DFT results

unsupported 4-cation-layer HfO2 (001) slab cleaved from the monoclinic P21/c phase, in-plane lattice relaxed, with areas as cut, bare; HSE06 on r²SCAN+rVV10 geometries (remark: not checked against measurements; the film left that phase as it relaxed, and what it became depends on the search; the k-mesh can miss a band edge); mean ionization potential (IP) of the top and bottom surfaces 9.29 eV; average electron affinity (EA) of the top and bottom surfaces 2.93 eV; calculated electronic band gap (counting any surface states) 6.36 eV
freestanding (001)-oriented ZrO2 thin film 6 cation layers thick, cut from the ferroelectric orthorhombic Pca2_1 phase, polar axis c, at +1.5% biaxial strain, with 1 × (OH⁻ added on the positive face and H⁺ added on the negative face) per 27 Å² cell; r²SCAN+rVV10 (remark: the same calculation in HSE06 missed its lab check; sensitive to the arrangement of H; the k-mesh can miss a band edge); ionization energy from the bulk VBM at the positive polar surface 6.81 eV; IP (bulk VBM, P⁻ surface) 6.60 eV